Simulation summary

| formula | space group | case | functional | remark | result |
|---|---|---|---|---|---|
| interstitial H near the Si4O5N2/Si(001) interface | - | depth of 1.9 Å in amorphous Si4O5N2 from interface 2, 1 N neighbor(s) in charge state +1, 1 Si neighbor(s) in charge state -1 | HISS | one site in one model; one charge is only metastable; the same calculation in HSE06 missed its lab check | transition level above valence band of Si (+1/0) 1.61 eV |
| H2S adsorbed on GaAs(110) with one OH on each top Ga and one H on each top As | - | coverage 0.74 per nm², reacted: split into SH (on Ga) and H (on O), 1 S-H bond opened | rev-vdW-DF2//r2SCAN+rVV10 | not checked against measurements; the surface is metastable, as it has a lower form; other products may be lower | reactive adsorption energy from the gas (negative if exothermic) -0.69 eV |
| wurtzite ZnO | P63mc | As on Zn's site, charge +3 | hybrid DFT (HSE06) | - | distance from As to O (the 4 nearest O) 1.72 Å; stretching force constant between As and O (the 4 nearest O) 24.0 eV/Å² |
| low-density amorphous InGaZnO4 (4.75 g/cm³) | - | Ga atom (bonded to 4 O; 1.97 Å from the defect) at an O vacancy (charge 0; the missing O was bonded to 2 In, 1 Ga and 1 Zn; nearest metals Ga at 2.0 Å, Zn at 2.5 Å, In at 2.6 Å, In at 2.9 Å and Zn at 3.3 Å) | DFT (r2SCAN) | not checked against measurements; a learned potential made the glass; with the core hole its sign may differ | initial-state Ga 1s binding-energy shift (relative to its element's mean in the defect-free film) 0.24 eV; initial-state Ga 1s binding-energy shift (relative to the same atom without the defect) 0.03 eV |
| 4H-silicon carbide | No. 186 | C self-interstitial (C_i), 4H polytype, charge +1, spin 1/2, about C1 symmetry, nucleus: C with 4 Si at 1.84 to 1.90 Å, 3.68 Å from the atom with the most spin, mean of 2 alike | r2SCAN on HSE06 geometries | - | net spin on the atom (in its Voronoi cell) 0.032 electrons |
| 3-atom copper cluster on the α-cristobalite SiO2(101) surface functionalized with 4.9 NH2 groups per nm² | - | without surface reaction | r2SCAN+rVV10 | this method missed its lab check; may include a change of the surface itself; the surface is metastable, as it has a lower form; the flat form isn't level | energy of the heaped or upright form less the flat-lying form -0.08 eV |
| a-Al2O3 with a surface OH coverage of 7.2 per nm² | - | reaction [C6H4N3]* + Mo(CO)6 → [C6H4N3]Mo(CO)5* + CO at a full inhibitor layer of benzotriazole (bound by benzotriazole + OH* → C6H4N3* + H2O; 3.6 per nm²), less one molecule per cell,, in-plane cell area 1.11 nm², pressure of the gas 10 Pa | transition-state theory on rev-vdW-DF2//r2SCAN+rVV10 | not checked against measurements; an unconfirmed saddle; one patch of a glass that a learned potential made; the slab has a lower form; with estimated vibrations | log10 of the net rate per site in s⁻¹, ignoring competing reactions (150 °C) -11.5; log10 of the net rate per site in s⁻¹, ignoring competing reactions (250 °C) -9.3; log10 of the net rate per site in s⁻¹, ignoring competing reactions (350 °C) -7.8 |
| bare (100) face of TiN | - | Cl atom (bonded to Ta) of intact adsorbed TaCl5, 0.86 nm⁻² coverage | r2SCAN ΔSCF on r2SCAN+rVV10 geometries | not checked against measurements; a charge-transfer final state, so the main line may lie higher | core-level Cl 2p3/2 binding-energy shift (relative to Cl bonded to Ta in gaseous TaCl5, 2.27 Å from its heavy neighbour, after adding the adsorbate-free surface's work function) -5.60 eV; final-state (screening) part of the Cl 2p3/2 shift (relative to Cl bonded to Ta in gaseous TaCl5, 2.27 Å from its heavy neighbour, after adding the adsorbate-free surface's work function) -1.84 eV |
| polar orthorhombic (Pca21) HfO2 with Ce on 12.5% of the cation sites | - | stress-free, one quasi-random Hf28Ce4O64 cell | DFT-LDA | - | mean static permittivity (at fixed strain) 23.8; static permittivity along the long axis a (at fixed strain) 21.1; static permittivity along b (at fixed strain) 25.6; static permittivity along the polar axis c (at fixed strain) 24.7 |
| bare W(110) | - | F atom (bonded to 2 W of the surface) of reacted ClF3 (split into Cl (on W) and 3 × F (on W)), coverage 0.88 per nm² | PBEsol ΔSCF on r2SCAN+rVV10 geometries | not checked against measurements; other products may be lower | core-level F 1s binding-energy shift (relative to F bonded to Cl in gaseous ClF3, the mean over its unlike such atoms, after adding the adsorbate-free surface's work function) -3.67 eV |
| amorphous Ga2O3 | - | O vacancy (charge +1; the missing O was bonded to 3 Ga; nearest metals Ga at 1.9 Å, Ga at 2.3 Å, Ga at 2.5 Å, Ga at 2.7 Å and Ga at 2.9 Å) | HSE06 on r2SCAN geometries | not checked against measurements; a learned potential made the glass; the structure isn't a minimum in HSE06; this form is never the stable one in HSE06 | standard deviation of the whole ESR pattern from In, Ga and H hyperfine splittings 116.6 mT; standard deviation of the whole ESR pattern from In, Ga and H hyperfine splittings (without the nucleus that adds most) 5.8 mT; participation ratio of the spin (as a share of a cell of about 180 atoms) 0.023 |
| third transition state in the aqueous cleavage of the Si-N bond of Si(NH2)3-N(CH3)SiH3 (a cluster model of SiCN) by water | - | 3 further explicit waters, in pure water, associative path; at this point: H transfer | B3LYP-D4/C-PCM | - | Si-N distance (bond to the leaving group) 1.930 Å; magnitude of the imaginary frequency 1011 cm-1 |
| reaction BrF3(g) + e⁻ → BrF2(g) + F⁻(g) | - | - | ωB97M-V//ωB97X-D3(BJ) | not checked against measurements | thermochemical threshold energy at 0 K -1.00 eV |
| unsupported 8-cation-layer HfO2 (100) slab cleaved from the tetragonal P42/nmc phase | - | indexing cell: 3.6 × 3.6 × 5.2 Å, supercell: 1×2, surfaces: bare | r2SCAN+rVV10 | not checked against measurements; it may have no barrier to the lower form; only metastable | mean bond length in cation layer 7 (counted from the face with the higher vacuum level) 2.131 Å; mean bond length in cation layer 8 (counted from the face with the higher vacuum level) 2.112 Å |
| In-Ga-Zn oxide (amorphous, 3:1:2 metal atomic ratio) | - | Zn atom (bonded to 5 O at 1.99 to 2.12 Å), sample 6, generated by quenching, no defect introduced | LAK on r2SCAN geometries | such values missed their lab check; a learned potential made the glass | quadrupole coupling C_Q of ⁶⁷Zn 14.2 MHz |
| gaseous SiEt2Cl | - | name: chlorodiethylsilicon | ωB97X-D3(BJ) | - | zero-point energy 3.645 eV |
| β-Si3N4 | P63/m | Se on N's site, on the N site with 3 Si neighbours at a mean 1.73 Å, net spin 0 μB at charge +1 and 1 μB at charge 0, in a metastable form at charge +1 | HISS + one-dimensional multiphonon theory with HSE06 coupling | one charge is never the lowest (negative U); one vibration describes it poorly; from an extrapolated curve; near or past the s-wave limit, so it only shows fast capture; such values missed their lab check badly, and real capture can be far faster | direct multiphonon capture cross-section at 300 K (electron capture at charge +1) 5.5e-13 cm² |
| bare Ru(0001) | - | reaction [C6H17N2Si]* + Ru(PhEt)(Et-chd) → [C6H17N2Si]Ru(PhEt)* + Et-chd (Ru(PhEt)(Et-chd) = (1-ethyl-1,4-cyclohexadiene)(ethylbenzene)ruthenium) at a full inhibitor layer of bis(dimethylamino)dimethylsilane (bound by SiMe2(NMe2)2 → SiC6H17N2* + ½ H2; 1.9 per nm²), 1.57 nm² cell | rev-vdW-DF2//r2SCAN+rVV10 | not checked against measurements; the separated products may be too high | reaction energy (from the separated reactants to the separated products) 1.88 eV |
| surface reaction SiH2Cl_ads → SiHCl_ads + H_ads on CoSi(100), Co/Si termination | - | - | rev-vdW-DF2 | - | Si-H distance in the transition state (breaking bond) 2.37 Å; magnitude of the transition state's imaginary frequency (rigid slab) 285 cm-1; net Bader charge on the adsorbate in the transition state -0.02 e; zero-point correction to the forward barrier -0.06 eV |
| gaseous MoCl5(NH2) | - | name: amidopentachloromolybdenum | ωB97M-V without VV10//ωB97X-D3(BJ) | - | dipole moment 3.45 D |
| isolated Cr⁰–In⁰ atom pair | - | lowest electronic state found, relative to the separated-atom limit | scalar-relativistic CCSD(T) | not checked against measurements | interaction energy (0.7 Å apart) 592.9 eV; interaction energy (0.8 Å apart) 358.0 eV; interaction energy (0.9 Å apart) 228.2 eV; interaction energy (1 Å apart) 150.9 eV; interaction energy (1.1 Å apart) 101.6 eV; interaction energy (1.4 Å apart) 31.13 eV |
| reaction Co(Me-amd)2(g) + 3/2 Al(CH3)2Cl(g) → CoAl(s) + 1/2 AlCl3(g) + 2 CH3CN(g) + 5/2 C2H2(g) + 2 HCN(g) + 7 H2(g) | - | Me-amd: N,N'-dimethylacetamidinate | ωB97M-V with measured sublimation enthalpies and rev-vdW-DF2's formation energy of the solid | this method missed its lab check | reaction enthalpy at 298 K 9.15 eV |
| transition state for the oxidative addition reaction Mo(CO)5 + HCl → MoHCl(CO)5 in the gas phase | - | on the singlet surface | ωB97X-D3(BJ) | - | magnitude of the imaginary frequency 860 cm-1; C-H distance (additional bond between the two reactants) 1.81 Å; C-H Mayer bond order (additional bond between the two reactants) 0.12; total Hirshfeld charge on the first reactant's atoms 0.18 e |
| orthorhombic titanium disilicide (TiSi2) | No. 70 | randomly distributed B_Si substitutional defects, Si-site fraction 18%, overall site fraction 11.9/100 | r2SCAN on PBEsol geometries | - | density of states at the Fermi level 0.40 states/(eV atom) |
| cubic boron arsenide | - | W on the B site (W_B), charge state -1, off-site W (interstitial–vacancy-like), free-carrier scattering neglected, defect concentration 1×10²⁰ cm⁻³ | r2SCAN + T-matrix and Boltzmann transport | this method missed its lab check on dopants that give free carriers; rough, as its electronic state depends on the k-points | lattice thermal conductivity at 300 K (with only the defect's mass change) 120 W/(m K); lattice thermal conductivity at 300 K (with only the defect's force-constant change) 77.2 W/(m K) |
| gas-phase reaction HfCpH3 → HfCpH2 + H | - | - | PBE0-D3(BJ) | not checked against measurements | bond dissociation enthalpy at 298 K 318.5 kJ/mol; reaction entropy at 298 K and 1 bar 140 J/(mol K) |
| transition state of the gas-phase reaction Ru(dmbd)(CO)2 + SiH3NHSiH3 → RuH(N(SiH3)2)(dmbd)(CO)2 | - | singlet path; second reactant: a molecular model of an imide bridge; surface modeled: silicon nitride; dmbd: 2,3-dimethylbutadiene | ωB97X-D3(BJ) | - | magnitude of the imaginary frequency 1105 cm-1; total Hirshfeld charge on the first reactant's atoms 0.32 e |
| amorphous Al2O3/amorphous In3GaZn2O8 heterostructure | - | O atom (bonded to 2 Zn at 1.94 to 2.11 Å and 2 In at 2.17 to 2.20 Å; 7.0 Å into the amorphous In3GaZn2O8 from the interface) in a stack | PBEsol ΔSCF on HSE06 geometries | atoms' shifts narrowly missed their lab check; one small model of the interface | core-level O 1s binding-energy shift (relative to the mean line inside the amorphous In3GaZn2O8) -0.14 eV; initial-state part of the O 1s shift (relative to the mean line inside the amorphous In3GaZn2O8) -0.05 eV; final-state (screening) part of the O 1s shift (relative to the mean line inside the amorphous In3GaZn2O8) -0.09 eV |
| gas-phase dissociative ionization e⁻ + MoCpCl(CO) → MoCpCl + CO⁺ + 2 e⁻ | - | - | r2SCAN-D4//ωB97X-D3(BJ) | not checked against measurements | thermochemical threshold energy at 0 K 15.59 eV |
| gaseous GaH(OiPr) | - | name: hydrido(isopropoxo)gallium | ωB97M-V//ωB97X-D3(BJ) | - | change in the cation's energy on relaxing from the neutral's geometry -1.10 eV; change in the anion's energy on relaxing from the neutral's geometry -0.56 eV |
| asymmetric 40.5° grain boundary (5 -14 3)/(-5 -13 6) (Σ23) in bcc Mo | - | - | DFT (r2SCAN) | - | excess volume per area 0.23 Å; shortest Mo-Mo distance 2.42 Å |
| tetragonal LiRuSn4 | No. 140 | DFT-r2SCAN optimised crystal structure | PBEsol + Boltzmann transport with a constant mean free path | the same calculation in r2SCAN missed its lab check; so anisotropic that a polycrystal's value can lie far from the mean | ordinary weak-field Hall coefficient at 295 K (negative if electron-like) (field along a) 6.73 ×10⁻¹⁰ m³/C; ordinary weak-field Hall coefficient at 295 K (negative if electron-like) (field along c) 14.8 ×10⁻¹⁰ m³/C; ordinary weak-field Hall coefficient at 295 K (negative if electron-like) (averaged over directions) 9.44 ×10⁻¹⁰ m³/C |